{"compound": "4H-SiC", "system": "B_{C}–F_{i} pair, 4H polytype, charge 0, Cs symmetry, atom: the defect's F, with 1 B and 1 Si as neighbours", "method": "r²SCAN", "B–F–Si bond angle [degrees]": 145}